Ag2CdSnS3Se [Cm] by MACE-MPA-0 (machine-learned potential) -> G_Hill 12.34 GPa, E_VRH 33.96 GPa, Poisson's ratio (Voigt–Reuss–Hill average) 0.376
monoclinic Sc6As2S [C2/m] by SevenNet-l3i5 (machine-learned potential) -> G_Hill 28.64 GPa, E_VRH 76.26 GPa, Poisson's ratio (Voigt–Reuss–Hill average) 0.331, isotropic aggregate VP 5.287 km s⁻¹, transverse sound velocity vt of the polycrystalline aggregate 2.657 km s⁻¹, θD^el 323.9 K
CrRu2 [Pnma] by MACE-MPA-0 (machine-learned potential) -> G_Hill 97.21 GPa, E_VRH 261.7 GPa, Poisson's ratio (Voigt–Reuss–Hill average) 0.346, isotropic aggregate VP 6.255 km s⁻¹, transverse sound velocity vt of the polycrystalline aggregate 3.034 km s⁻¹, θD^el 428.2 K
tetragonal B5N4P [I-4] by PET-OMAD-S (machine-learned potential) -> G_Hill 280.0 GPa, E_VRH 636.1 GPa, elastic stiffness constant C11 614.0 GPa, elastic stiffness constant C12 120.1 GPa, elastic stiffness constant C13 139.3 GPa, elastic stiffness constant C33 594.2 GPa
Hg3STe2 [I-4m2] by PBEsol -> G_Hill 13.50 GPa, E_VRH 36.94 GPa, elastic stiffness constant C11 72.06 GPa, elastic stiffness constant C12 28.53 GPa, elastic stiffness constant C13 40.79 GPa, elastic stiffness constant C33 54.82 GPa
orthorhombic AlGa5As4Sb2 [Pmm2] by PBEsol -> G_Hill 37.32 GPa, E_VRH 93.44 GPa, Poisson's ratio (Voigt–Reuss–Hill average) 0.252, Vickers hardness HV from an empirical formula 5.636 GPa
orthorhombic FeN2 [Pnnm] by MACE-MPA-0 (machine-learned potential) (remark: doubtful: it relaxed to a cell whose proportions differ from the given one's by over 8%) -> G_Hill 120.3 GPa, E_VRH 309.4 GPa, Poisson's ratio (Voigt–Reuss–Hill average) 0.286, isotropic aggregate VP 8.246 km s⁻¹, transverse sound velocity vt of the polycrystalline aggregate 4.513 km s⁻¹, θD^el 753.5 K
rhombohedral CuAg [R-3m] by EAM (force field) -> G_Hill 32.05 GPa, E_VRH 87.70 GPa, elastic stiffness constant C11 160.1 GPa, elastic stiffness constant C12 85.87 GPa, elastic stiffness constant C13 80.52 GPa, elastic stiffness constant C33 186.8 GPa
LaLuB4C4 [P4/m] by PET-OMat-S (machine-learned potential) -> G_Hill 108.8 GPa, E_VRH 268.9 GPa, frequency of the highest optical mode at Γ in the computed cell 1321 cm^-1, alloy formation enthalpy from the P4/mbm parent compounds LuB2C2 and LaB2C2 26.95 meV/atom, Poisson's ratio (Voigt–Reuss–Hill average) 0.235, isotropic aggregate VP 7.075 km s⁻¹
cubic antiperovskite Ca3GeO [Pm-3m] by LDA -> G_Hill 57.52 GPa, E_VRH 135.8 GPa, elastic stiffness constant C11 151.7 GPa, elastic stiffness constant C12 30.39 GPa, elastic stiffness constant C44 55.52 GPa, Poisson's ratio (Voigt–Reuss–Hill average) 0.180
hexagonal WNb2CN2 [P-6m2] by PET-MAD-S 1.6 (machine-learned potential) -> G_Hill 174.9 GPa, E_VRH 432.4 GPa, elastic stiffness constant C11 509.2 GPa, elastic stiffness constant C12 187.4 GPa, elastic stiffness constant C13 106.0 GPa, elastic stiffness constant C33 638.7 GPa
triclinic In5AsP3Sb [P1] by MACE-MPA-0 (machine-learned potential) -> G_Hill 23.69 GPa, E_VRH 62.56 GPa, frequency of the highest optical mode at Γ in the computed cell 310.3 cm^-1, alloy formation enthalpy from the I-4 parent compounds In5As4Sb and In5P4Sb -2.131 meV/atom, Poisson's ratio (Voigt–Reuss–Hill average) 0.320, Vickers hardness HV from an empirical formula 3.577 GPa